Calculated properties

crystal, space group, case, theory, remark, result
CHf, No. 225, "vacancy-mediated Ge diffusion, occupying the C lattice site, associated with a missing C atom", RPBE on r2SCAN geometries, not checked against measurements, solute-vacancy binding energy (positive if they attract) 0.12 eV
InGaZnO4 (R3m) with Re on 11.1% of the Ga sites (1.4×10²¹ cm⁻³), -, "crystal with Ga and Zn in separate layers, periodic array of neutral dopants, at the undoped r2SCAN lattice, site symmetry m", r2SCAN meta-GGA, "not checked against measurements; another form is close in energy, and other methods may prefer it", magnetic moment per dopant 4 μB; mean linear lattice strain if the cell were freed 0.345 %; lattice strain along c if the cell were freed 0.067 %; lattice strain perpendicular to c if the cell were freed 0.484 %; linear lattice strain per dopant density 2.53 Å³; calculated change in the band gap from the dopants' lattice strain alone -0.033 eV
sinoite (N2OSi2), -, "(O_N + Al_Si) complex, charge +1, spin 1/2, about C1 symmetry, nucleus: O with 2 Si at 1.61 to 1.64 Å, 2.72 Å from the atom with the most spin", DD-PBE0 on HSE06 geometries, -, isotropic ¹⁷O hyperfine coupling a -4.12 MHz; axial ¹⁷O hyperfine coupling b (A∥ = a + 2b) -5.23 MHz; quadrupole coupling eQVzz/h of ¹⁷O -5.43 MHz; net spin on the atom (in its Voronoi cell) 0.027 electrons
amorphous SiO_x (x = 1.75) in a supercell of composition Si40O70, -, "reaction Si-Si + NH3 → Si-NH2 + H-Si of one molecule with one Si-Si bond, mean of representative bonds, n = 3", PBE0-D3(BJ) on r2SCAN+rVV10 geometries, "barely checked against measurements; the glass is a bond-switching model; probably about 0.2 eV too low, to judge by coupled cluster on molecules; many such bonds gave no path; at some sites the search may have missed a lower form; at some sites it includes the molecule's move from another atom, where it may react more easily", activation barrier (from the molecule's lowest state beside the bond) 3.03 eV